Relaxed structures from a DFT study of these cases:
- N on O's site with added H near the interface of amorphous Al2O3 on β-Ga2O3(-201)
- N on O's site near the interface of amorphous Al2O3 on β-Ga2O3(-201)

They can include metastable forms and reference structures, such as a clean host or a free molecule. Learned potentials proposed many of the starting structures, and made any amorphous part.

A periodic cell (Al48Ga60HNO161, charge +1, net moment 1 μB), relaxed in r2SCAN:
271
Lattice="10.5862 0 0 0.3246 10.5813 0 0 0 25.3893" pbc="T T T"
Al 0.438 9.944 0.029
Ga 5.941 8.684 0.109
Ga 3.655 6.662 0.206
Ga 9.86 2.253 0.342
Ga 7.798 0.148 0.403
Ga 1.67 4.235 0.431
O 3.353 4.862 0.837
O 5.421 6.948 0.795
O 7.567 9.089 1.044
O 0.96 2.678 1.099
O 0.377 5.513 1.071
O 4.737 9.951 1.097
O 9.559 0.462 1.201
O 3.859 1.916 1.226
O 6.197 4.034 1.153
O 8.376 6.151 1.164
O 6.636 1.442 1.27
O 2.583 7.688 1.289
O 10.446 8.492 1.345
O 1.814 10.419 1.323
O 8.806 3.392 1.411
Ga 6.436 5.886 2.015
Ga 4.322 3.765 2.077
Ga 8.656 8.002 2.137
Ga 3.193 9.277 2.144
Ga 2.047 1.592 2.221
Ga 1.027 7.17 2.244
Ga 5.039 0.807 2.387
Ga 7.254 2.92 2.464
Ga 9.391 4.925 2.458
Ga 10.799 10.092 2.646
O 4.931 5.305 3.139
O 2.765 3.183 3.176
O 7.105 7.369 3.156
O 3.285 0.38 3.276
O 5.494 2.542 3.316
O 9.91 6.68 3.251
O 7.67 4.651 3.362
O 2.061 6.016 3.446
O 4.249 8.189 3.417
O 1.433 8.818 3.434
O 0.602 1.056 3.503
O 9.171 9.431 3.514
O 6.407 10.28 3.502
O 8.317 1.806 3.603
O 10.525 3.929 3.591
Ga 3.773 6.488 3.965
Ga 5.949 8.549 3.97
Ga 7.731 0.177 4.124
Ga 1.677 4.331 4.085
Ga 10.012 2.266 4.17
H 8.684 8.547 4.914
Ga 3.15 0.538 5.121
Ga 9.934 6.691 5.102
Ga 5.362 2.695 5.161
Ga 7.562 4.773 5.208
Ga 1.379 8.955 5.273
O 4.854 1.003 5.66
O 8.736 8.013 5.746
O 7.064 3.085 5.753
O 9.278 5.146 5.763
O 0.923 7.254 5.773
O 3.071 9.444 5.752
O 4.218 3.868 5.936
O 3.698 6.614 5.875
O 5.894 8.735 5.871
O 7.658 0.233 5.989
O 2.049 1.729 5.962
O 9.865 2.369 6.018
O 1.502 4.48 5.95
O 6.434 5.982 5.96
O 10.786 10.159 6.019
Ga 4.101 8.35 6.936
Ga 6.196 10.55 6.86
Ga 0.526 1.137 7.014
Ga 8.108 2.041 7.024
Ga 2.695 3.248 6.99
Ga 10.312 4.11 7.032
Ga 4.867 5.379 6.96
Ga 1.942 6.214 7.001
Ga 7 7.49 7.009
Ga 9.286 9.653 7.114
O 9.337 0.802 8.034
O 6.545 1.414 7.983
O 0.939 2.885 8.015
O 8.738 3.562 8.035
O 3.132 5.011 8.004
O 0.38 5.637 8.022
O 5.277 7.119 7.986
O 2.569 7.773 7.977
N 7.618 9.093 7.999
O 4.765 9.896 7.951
O 1.584 0.047 8.214
O 3.757 2.175 8.19
O 5.922 4.308 8.201
O 8.149 6.411 8.16
O 10.343 8.476 8.204
Ga 3.275 0.499 8.778
Ga 5.427 2.639 8.804
Ga 7.596 4.772 8.816
Ga 9.822 6.825 8.828
Ga 1.432 8.949 8.807
Ga 9.209 0.921 9.906
Ga 0.805 3.047 9.884
Ga 2.994 5.156 9.883
Ga 5.18 7.264 9.867
Ga 7.353 9.382 9.878
O 0.331 1.353 10.409
O 2.515 3.464 10.398
O 4.693 5.588 10.429
O 6.879 7.682 10.425
O 9.062 9.809 10.429
O 5.865 0.008 10.612
O 3.138 0.642 10.627
O 8.038 2.129 10.628
O 10.223 4.251 10.626
O 4.009 8.459 10.606
O 1.269 9.096 10.649
O 5.308 2.778 10.656
O 7.485 4.907 10.671
O 1.832 6.352 10.655
O 9.677 6.994 10.673
Ga 1.366 0.285 11.647
Ga 4.651 9.994 11.642
Ga 6.49 1.54 11.665
Ga 3.544 2.417 11.674
Ga 8.676 3.669 11.669
Ga 5.709 4.538 11.719
Ga 0.269 5.773 11.702
Ga 7.899 6.638 11.728
Ga 2.465 7.879 11.675
Ga 10.096 8.742 11.688
O 1.996 1.818 12.64
O 10.718 10.294 12.64
O 4.741 1.179 12.717
O 6.938 3.305 12.737
O 4.136 3.967 12.664
O 6.331 6.074 12.709
O 8.536 8.181 12.674
O 2.888 9.616 12.674
O 7.535 0.45 12.831
O 9.728 2.582 12.824
O 1.315 4.68 12.845
O 9.126 5.417 12.775
O 0.695 7.538 12.789
O 5.696 8.913 12.824
O 3.476 6.848 12.939
Ga 9.228 0.909 13.364
Ga 0.831 3.008 13.403
Ga 7.375 9.36 13.426
Ga 2.977 5.158 13.468
Ga 5.168 7.28 13.474
Al 2.796 9.74 14.448
Al 4.671 1.215 14.527
Al 6.888 3.386 14.542
Al 9.139 5.498 14.606
Al 0.566 7.646 14.611
O 4.457 10.154 14.938
O 6.301 1.762 14.994
O 1.299 0.259 15.145
O 8.548 3.874 15.072
O 0.192 5.974 15.112
O 9.087 0.991 15.194
O 0.742 2.931 15.227
O 5.666 4.536 15.206
O 2.169 8.24 15.161
O 2.885 5.059 15.272
O 8.011 6.683 15.313
O 5.332 7.38 15.315
O 7.265 9.498 15.26
O 3.527 2.315 15.354
O 9.987 8.761 15.399
Al 6.432 6.076 15.925
Al 1.858 1.726 16.018
Al 7.305 0.682 16.121
Al 4.064 3.901 16.102
Al 9.638 2.738 16.221
Al 5.561 9.06 16.17
Al 10.499 10.36 16.181
Al 1.355 5.156 16.449
Al 8.459 8.3 16.431
Al 2.341 8.312 16.971
O 5.643 0.137 17.062
O 0.108 1.383 17.128
O 7.967 2.261 17.069
O 10.467 4.182 17.187
O 8.721 10.205 17.239
O 1.501 6.785 17.344
O 6.743 8.083 17.337
O 3.95 9.055 17.26
O 2.637 4.165 17.429
O 6.928 5.247 17.393
O 1.04 9.463 17.454
O 2.606 1.043 17.551
O 5.087 3.518 17.667
O 9.305 7.192 17.703
Al 4.093 0.147 17.919
Al 6.967 3.405 18.095
Al 1.079 0.433 18.288
Al 8.205 5.942 18.364
Al 3.798 4.11 18.724
Al 0.32 7.42 18.688
Al 7.78 0.537 18.82
Al 10.206 4.102 18.92
O 8.454 4.253 18.993
Al 6.614 8.267 19.112
O 6.612 1.913 19.17
O 10.695 5.744 19.555
O 2.092 7.907 19.623
O 4.359 0.439 19.671
O 4.159 5.557 19.663
O 7.469 6.803 19.719
O 4.912 8.334 19.717
O 7.529 9.631 19.709
O 9.126 0.684 19.899
O 0.45 2.868 19.861
O 10.289 8.582 19.923
O 1.153 0.172 19.959
O 3.476 2.934 20.004
Al 3.594 7.171 20.113
Al 5.202 2.061 20.278
Al 1.927 3.063 20.819
Al 1.218 9.103 20.846
Al 4.395 9.708 20.796
Al 10.513 1.273 20.9
Al 9.043 9.599 20.86
O 5.801 3.717 20.971
Al 5.016 5.296 21.336
Al 0.315 5.818 21.302
Al 7.973 6.49 21.39
O 1.65 4.653 21.672
O 9.23 5.237 21.841
O 4.07 6.858 21.804
O 2.895 9.423 21.772
O 8.63 8.027 21.921
O 10.587 10.237 21.928
O 5.384 1.473 21.981
O 1.556 1.821 21.958
O 0.893 7.319 22.003
O 6.394 6.237 22.076
O 5.519 9.315 22.094
O 9.482 2.206 22.244
O 8.128 10.535 22.331
Al 6.142 0.065 22.743
Al 5.594 3.137 22.755
O 4.277 4.41 22.771
Al 5.466 7.636 22.82
Al 8.879 3.737 22.891
Al 9.247 0.641 23.208
Al 2.635 4.757 23.167
O 7.181 3.705 23.489
Al 3.082 9.406 23.557
Al 1.718 1.717 23.676
Al 0.962 7.369 23.732
Al 8.606 8.298 23.663
O 6.899 7.962 23.995
O 3.032 0.527 24.104
O 2.047 3.402 24.156
O 2.175 6.126 24.225
O 9.849 7.051 24.247
O 4.248 8.153 24.197
O 1.506 8.948 24.277
O 0.219 1.027 24.375
O 5.254 2.427 24.409
O 9.737 4.143 24.413
O 9.391 9.729 24.417
O 6.186 10.505 24.507
O 8.243 1.677 24.687
Al 4.468 0.981 25.126
Al 6.806 2.89 25.133
Al 9.564 5.661 25.286

A periodic cell (Al48Ga60HNO161, charge +1, net moment 1 μB), relaxed in r2SCAN:
271
Lattice="10.5862 0 0 0.3246 10.5813 0 0 0 25.3893" pbc="T T T"
Al 0.459 9.934 0.019
Ga 5.969 8.676 0.117
Ga 3.676 6.656 0.203
Ga 9.878 2.254 0.335
Ga 7.829 0.137 0.411
Ga 1.684 4.237 0.429
O 3.37 4.856 0.83
O 5.443 6.94 0.794
O 0.978 2.677 1.093
O 0.389 5.514 1.074
O 7.595 9.077 1.05
O 4.763 9.943 1.113
O 9.592 0.465 1.181
O 3.877 1.906 1.236
O 6.202 4.009 1.155
O 8.382 6.133 1.157
O 6.649 1.419 1.272
O 2.614 7.682 1.292
O 10.49 8.487 1.31
O 1.848 10.426 1.315
O 8.812 3.382 1.403
Ga 6.459 5.872 2.005
Ga 4.337 3.751 2.073
Ga 2.075 1.599 2.219
Ga 1.036 7.178 2.234
Ga 8.693 8.014 2.171
Ga 3.211 9.272 2.154
Ga 5.073 0.783 2.404
Ga 7.268 2.889 2.466
Ga 9.386 4.937 2.46
Ga 10.847 10.105 2.621
O 4.945 5.293 3.125
O 2.767 3.197 3.174
O 7.122 7.348 3.164
O 3.316 0.379 3.296
O 5.502 2.509 3.336
O 7.666 4.63 3.344
O 9.891 6.708 3.253
O 2.064 6.028 3.43
O 4.274 8.19 3.434
O 1.492 8.83 3.415
O 0.634 1.067 3.497
O 9.267 9.429 3.456
O 6.448 10.26 3.534
O 8.329 1.769 3.589
O 10.515 3.932 3.576
Ga 3.784 6.481 3.918
Ga 5.984 8.533 3.982
Ga 7.811 0.098 4.123
Ga 10.012 2.261 4.135
Ga 1.657 4.351 4.059
Ga 3.159 0.526 5.133
Ga 9.741 6.882 5.114
Ga 5.364 2.629 5.184
Ga 7.554 4.748 5.181
Ga 1.363 8.959 5.25
O 9.24 5.218 5.734
O 0.832 7.281 5.745
O 4.856 0.945 5.75
O 7.054 3.078 5.75
O 3.668 6.585 5.847
O 3.053 9.447 5.789
O 4.204 3.825 5.923
O 1.478 4.496 5.931
O 6.376 5.929 5.921
O 8.575 8.05 5.938
O 5.827 8.708 5.902
O 7.702 0.292 5.961
O 2.042 1.711 5.972
O 9.861 2.404 5.99
O 10.766 10.16 5.987
Ga 4.068 8.254 6.847
Ga 4.833 5.339 6.931
Ga 7.033 7.423 6.882
Ga 6.308 10.497 6.886
Ga 0.464 1.141 6.971
Ga 8.106 2.042 7.007
Ga 2.651 3.266 6.953
Ga 10.274 4.149 6.982
Ga 1.864 6.226 6.962
Ga 9.224 9.575 7.015
O 2.537 7.771 7.94
O 9.311 0.805 8.011
O 6.533 1.457 7.98
O 0.914 2.906 7.996
O 8.718 3.592 8.008
O 3.106 5.037 7.976
O 0.331 5.655 8.012
O 5.302 7.183 7.979
N 7.47 9.385 8.046
O 4.624 9.958 8.067
O 1.495 0.064 8.202
O 3.721 2.234 8.189
O 5.888 4.33 8.208
O 8.063 6.458 8.21
O 10.297 8.508 8.22
Ga 3.075 0.671 8.817
Ga 5.411 2.652 8.803
Ga 7.572 4.778 8.811
Ga 9.772 6.853 8.808
Ga 1.399 8.943 8.784
H 5.022 9.604 8.877
Ga 9.218 0.926 9.873
Ga 0.783 3.071 9.861
Ga 2.987 5.155 9.854
Ga 5.219 7.222 9.876
Ga 7.413 9.365 9.944
O 0.335 1.369 10.406
O 2.501 3.469 10.392
O 4.687 5.569 10.425
O 6.9 7.672 10.451
O 9.102 9.827 10.468
O 3.117 0.662 10.649
O 8.038 2.119 10.623
O 10.211 4.261 10.624
O 1.842 6.357 10.644
O 4.056 8.47 10.574
O 1.293 9.101 10.638
O 6.176 10.565 10.615
O 5.295 2.768 10.657
O 7.475 4.896 10.672
O 9.68 6.998 10.668
Ga 2.485 7.884 11.648
Ga 1.358 0.298 11.661
Ga 6.488 1.534 11.657
Ga 3.534 2.432 11.69
Ga 8.672 3.66 11.661
Ga 5.712 4.53 11.725
Ga 0.273 5.778 11.688
Ga 7.913 6.628 11.746
Ga 10.118 8.738 11.7
Ga 4.654 9.998 11.677
O 4.737 1.176 12.721
O 1.992 1.826 12.655
O 6.936 3.296 12.736
O 4.135 3.972 12.668
O 6.332 6.067 12.71
O 8.548 8.181 12.679
O 2.905 9.614 12.667
O 10.735 10.292 12.658
O 7.532 0.444 12.827
O 9.726 2.581 12.82
O 1.315 4.686 12.836
O 9.128 5.416 12.776
O 0.706 7.538 12.785
O 5.707 8.905 12.835
O 3.486 6.853 12.921
Ga 9.227 0.907 13.359
Ga 0.823 3.019 13.406
Ga 7.385 9.354 13.438
Ga 2.973 5.169 13.463
Ga 5.175 7.273 13.484
Al 2.803 9.735 14.448
Al 4.677 1.212 14.534
Al 6.895 3.383 14.544
Al 9.144 5.498 14.608
Al 0.573 7.644 14.611
O 4.464 10.149 14.936
O 6.308 1.759 14.993
O 1.308 0.257 15.142
O 8.555 3.873 15.068
O 0.198 5.972 15.109
O 9.091 0.985 15.189
O 0.745 2.932 15.228
O 5.674 4.535 15.207
O 2.177 8.236 15.159
O 2.889 5.06 15.266
O 8.016 6.682 15.312
O 5.336 7.375 15.322
O 7.272 9.495 15.267
O 3.533 2.315 15.354
O 9.993 8.759 15.398
Al 6.44 6.074 15.931
Al 1.863 1.724 16.016
Al 7.312 0.682 16.125
Al 4.071 3.902 16.1
Al 9.645 2.739 16.222
Al 5.567 9.057 16.176
Al 10.506 10.359 16.179
Al 1.362 5.156 16.45
Al 8.467 8.299 16.436
Al 2.348 8.312 16.973
O 5.646 0.137 17.058
O 0.115 1.382 17.124
O 7.974 2.264 17.061
O 10.476 4.181 17.188
O 8.728 10.205 17.241
O 1.506 6.784 17.341
O 6.751 8.079 17.34
O 3.956 9.054 17.26
O 2.65 4.168 17.425
O 6.94 5.243 17.395
O 1.047 9.465 17.449
O 2.612 1.042 17.55
O 5.097 3.514 17.663
O 9.314 7.188 17.703
Al 4.098 0.146 17.922
Al 6.977 3.401 18.096
Al 1.084 0.433 18.289
Al 8.218 5.935 18.367
Al 3.811 4.107 18.723
Al 0.33 7.413 18.691
Al 7.792 0.529 18.827
Al 10.218 4.095 18.922
O 8.465 4.245 18.993
Al 6.625 8.26 19.116
O 6.624 1.906 19.168
O 10.705 5.739 19.555
O 2.103 7.9 19.619
O 4.37 0.435 19.671
O 4.173 5.553 19.661
O 7.482 6.796 19.721
O 4.922 8.33 19.716
O 7.542 9.623 19.71
O 9.142 0.679 19.896
O 0.466 2.861 19.857
O 10.3 8.577 19.922
O 1.167 0.165 19.958
O 3.489 2.929 20
Al 3.606 7.166 20.115
Al 5.215 2.056 20.28
Al 1.941 3.057 20.819
Al 1.231 9.096 20.848
Al 4.41 9.703 20.797
Al 10.529 1.266 20.903
Al 9.056 9.592 20.865
O 5.815 3.71 20.97
Al 5.029 5.289 21.337
Al 0.329 5.812 21.303
Al 7.987 6.484 21.393
O 1.665 4.648 21.67
O 9.243 5.23 21.839
O 4.084 6.851 21.804
O 2.911 9.416 21.769
O 8.644 8.021 21.923
O 10.6 10.23 21.926
O 5.397 1.466 21.98
O 1.573 1.813 21.955
O 0.908 7.315 22
O 6.407 6.23 22.077
O 5.535 9.307 22.093
O 9.496 2.2 22.239
O 8.141 10.533 22.326
Al 6.156 0.058 22.748
Al 5.609 3.129 22.759
O 4.292 4.401 22.77
Al 5.481 7.629 22.824
Al 8.894 3.729 22.891
Al 9.26 0.636 23.209
Al 2.65 4.75 23.167
O 7.196 3.698 23.49
Al 3.102 9.399 23.556
Al 1.738 1.709 23.676
Al 0.976 7.362 23.731
Al 8.623 8.286 23.668
O 6.916 7.953 23.997
O 3.053 0.52 24.105
O 2.063 3.396 24.153
O 2.186 6.118 24.222
O 9.863 7.036 24.24
O 4.264 8.143 24.196
O 1.526 8.942 24.267
O 0.236 1.02 24.363
O 5.273 2.414 24.41
O 9.756 4.134 24.411
O 9.408 9.72 24.41
O 6.197 10.489 24.509
O 8.255 1.665 24.681
Al 4.488 0.97 25.136
Al 6.825 2.878 25.135
Al 9.577 5.652 25.288

A periodic cell (Al48Ga60HNO161, charge +1, net moment 1 μB), relaxed in r2SCAN:
271
Lattice="10.5862 0 0 0.3246 10.5813 0 0 0 25.3893" pbc="T T T"
Al 0.452 9.932 0.018
Ga 5.962 8.676 0.114
Ga 3.67 6.654 0.203
Ga 9.874 2.249 0.335
Ga 7.817 0.137 0.402
Ga 1.681 4.229 0.433
O 3.364 4.855 0.833
O 5.437 6.939 0.787
O 7.59 9.076 1.043
O 0.973 2.671 1.096
O 0.388 5.509 1.074
O 4.753 9.945 1.099
O 9.582 0.462 1.178
O 3.871 1.907 1.231
O 6.198 4.017 1.152
O 8.384 6.133 1.155
O 6.644 1.427 1.262
O 2.603 7.68 1.285
O 10.478 8.483 1.31
O 1.837 10.421 1.315
O 8.807 3.384 1.393
Ga 6.453 5.874 2.003
Ga 4.333 3.754 2.076
Ga 3.207 9.269 2.146
Ga 2.068 1.591 2.224
Ga 1.032 7.173 2.232
Ga 8.685 8.014 2.167
Ga 5.056 0.79 2.399
Ga 7.263 2.895 2.459
Ga 9.386 4.932 2.455
Ga 10.832 10.1 2.619
O 4.938 5.297 3.128
O 2.763 3.193 3.172
O 7.122 7.345 3.153
O 3.305 0.376 3.291
O 5.499 2.518 3.326
O 7.668 4.629 3.341
O 9.892 6.702 3.254
O 2.056 6.03 3.448
O 4.27 8.182 3.413
O 1.47 8.816 3.409
O 0.625 1.055 3.503
O 9.25 9.435 3.463
O 6.434 10.255 3.499
O 8.325 1.777 3.581
O 10.515 3.925 3.576
Ga 3.78 6.484 3.937
Ga 5.977 8.528 3.97
Ga 7.779 0.114 4.099
Ga 10.009 2.256 4.141
Ga 1.658 4.344 4.061
Ga 3.171 0.511 5.141
Ga 9.76 6.854 5.111
Ga 5.363 2.634 5.178
Ga 7.562 4.737 5.178
Ga 1.372 8.94 5.238
O 4.874 0.946 5.711
O 7.057 3.072 5.747
O 9.252 5.198 5.735
O 3.053 9.42 5.748
O 0.817 7.29 5.797
O 7.68 0.302 5.941
O 4.208 3.822 5.936
O 1.487 4.477 5.934
O 6.393 5.916 5.919
O 3.663 6.593 5.86
O 5.862 8.678 5.867
O 2.048 1.693 5.984
O 9.87 2.381 5.995
O 8.614 8.024 5.958
O 10.788 10.123 6.037
Ga 4.838 5.353 6.935
Ga 1.914 6.204 6.928
Ga 7.031 7.424 6.869
Ga 4.104 8.338 6.913
Ga 9.169 9.624 6.901
Ga 0.496 1.124 7.01
Ga 8.1 2.035 6.998
Ga 2.675 3.233 6.978
Ga 10.289 4.123 6.971
Ga 6.217 10.472 6.951
O 9.325 0.805 8.011
O 6.546 1.437 7.997
O 0.919 2.9 8.001
O 8.722 3.586 8.007
O 3.109 5.018 7.985
O 0.356 5.653 7.995
O 5.307 7.132 7.958
O 2.54 7.746 7.95
N 7.528 9.373 8.013
O 4.683 9.88 7.963
O 1.545 0.05 8.243
O 3.731 2.189 8.211
O 5.887 4.313 8.205
O 8.077 6.452 8.213
O 10.255 8.565 8.425
Ga 3.247 0.512 8.771
Ga 5.409 2.639 8.803
Ga 7.561 4.768 8.8
Ga 9.781 6.745 8.843
Ga 1.516 8.937 8.836
H 9.78 9.074 9.215
Ga 5.188 7.279 9.834
Ga 9.21 0.966 9.865
Ga 0.804 3.064 9.863
Ga 2.991 5.172 9.859
Ga 7.336 9.402 9.892
O 9.147 9.764 10.328
O 0.324 1.374 10.412
O 2.506 3.487 10.402
O 4.686 5.611 10.419
O 6.876 7.705 10.431
O 5.873 0.025 10.646
O 3.132 0.652 10.631
O 8.037 2.128 10.634
O 10.219 4.267 10.614
O 4.009 8.465 10.597
O 5.301 2.791 10.659
O 7.478 4.91 10.665
O 1.83 6.364 10.656
O 9.675 6.996 10.679
O 1.28 9.096 10.665
Ga 1.371 0.303 11.645
Ga 4.645 10.004 11.646
Ga 6.481 1.564 11.682
Ga 3.54 2.432 11.67
Ga 8.675 3.68 11.664
Ga 5.702 4.552 11.707
Ga 0.273 5.771 11.704
Ga 7.894 6.646 11.724
Ga 2.483 7.88 11.683
Ga 10.12 8.737 11.754
O 1.996 1.83 12.641
O 10.717 10.314 12.635
O 4.737 1.192 12.724
O 6.938 3.311 12.736
O 4.138 3.979 12.661
O 6.332 6.082 12.704
O 8.527 8.204 12.657
O 2.89 9.621 12.678
O 7.553 0.445 12.803
O 9.73 2.598 12.822
O 1.317 4.689 12.849
O 9.125 5.429 12.773
O 0.697 7.542 12.811
O 5.693 8.92 12.827
O 3.479 6.853 12.948
Ga 9.229 0.929 13.367
Ga 0.832 3.018 13.407
Ga 7.366 9.375 13.432
Ga 2.98 5.162 13.473
Ga 5.173 7.284 13.48
Al 4.671 1.222 14.533
Al 6.89 3.394 14.544
Al 2.8 9.743 14.455
Al 9.141 5.504 14.606
Al 0.578 7.642 14.639
O 4.461 10.159 14.94
O 6.308 1.764 14.985
O 1.302 0.265 15.142
O 8.552 3.881 15.068
O 0.195 5.971 15.117
O 9.09 0.995 15.193
O 0.745 2.937 15.229
O 5.67 4.543 15.208
O 2.18 8.244 15.173
O 2.888 5.062 15.275
O 8.014 6.691 15.309
O 5.337 7.385 15.318
O 7.268 9.506 15.261
O 3.529 2.322 15.357
O 9.992 8.764 15.401
Al 6.438 6.084 15.931
Al 1.859 1.73 16.021
Al 7.306 0.691 16.127
Al 4.069 3.907 16.107
Al 9.641 2.745 16.223
Al 5.564 9.066 16.175
Al 10.504 10.365 16.184
Al 8.464 8.305 16.437
Al 1.359 5.155 16.456
Al 2.349 8.318 16.988
O 5.646 0.146 17.058
O 0.112 1.388 17.127
O 7.969 2.272 17.058
O 10.472 4.183 17.191
O 8.725 10.211 17.239
O 1.5 6.788 17.34
O 6.75 8.087 17.337
O 3.957 9.061 17.263
O 2.645 4.168 17.432
O 6.939 5.249 17.393
O 1.045 9.473 17.451
O 2.61 1.047 17.552
O 5.095 3.52 17.666
O 9.311 7.192 17.702
Al 4.097 0.153 17.923
Al 6.974 3.406 18.098
Al 1.081 0.44 18.293
Al 8.217 5.938 18.367
Al 3.807 4.109 18.728
Al 0.326 7.414 18.693
Al 7.79 0.531 18.83
Al 10.214 4.096 18.925
O 8.461 4.248 18.993
Al 6.623 8.263 19.116
O 6.623 1.909 19.167
O 10.702 5.74 19.556
O 2.104 7.905 19.612
O 4.37 0.438 19.671
O 4.17 5.556 19.662
O 7.48 6.799 19.72
O 4.921 8.332 19.715
O 7.541 9.625 19.709
O 9.143 0.68 19.893
O 0.464 2.862 19.857
O 10.299 8.579 19.922
O 1.168 0.168 19.959
O 3.487 2.93 20.003
Al 3.604 7.17 20.116
Al 5.214 2.059 20.281
Al 1.939 3.058 20.82
Al 1.229 9.099 20.847
Al 4.409 9.706 20.797
Al 10.527 1.267 20.904
Al 9.055 9.594 20.866
O 5.813 3.713 20.968
Al 5.026 5.292 21.338
Al 0.326 5.812 21.305
Al 7.984 6.485 21.393
O 1.661 4.648 21.671
O 9.24 5.231 21.837
O 4.082 6.854 21.803
O 2.909 9.416 21.768
O 8.642 8.022 21.922
O 10.598 10.231 21.924
O 5.396 1.468 21.979
O 1.569 1.814 21.956
O 0.908 7.316 21.997
O 6.405 6.231 22.075
O 5.535 9.309 22.091
O 9.494 2.201 22.237
O 8.14 10.537 22.32
Al 6.156 0.06 22.745
Al 5.607 3.131 22.759
O 4.289 4.402 22.768
Al 5.479 7.632 22.823
Al 8.892 3.729 22.891
Al 9.256 0.638 23.208
Al 2.646 4.748 23.169
O 7.194 3.7 23.489
Al 3.099 9.4 23.555
Al 1.734 1.709 23.677
Al 0.976 7.363 23.729
Al 8.621 8.283 23.668
O 6.913 7.953 23.994
O 3.051 0.521 24.102
O 2.06 3.395 24.155
O 2.186 6.12 24.22
O 9.863 7.035 24.237
O 4.262 8.147 24.193
O 1.522 8.943 24.265
O 0.233 1.02 24.363
O 5.269 2.416 24.408
O 9.758 4.136 24.406
O 9.404 9.72 24.405
O 6.2 10.493 24.505
O 8.253 1.664 24.675
Al 4.485 0.97 25.134
Al 6.821 2.879 25.135
Al 9.577 5.65 25.286
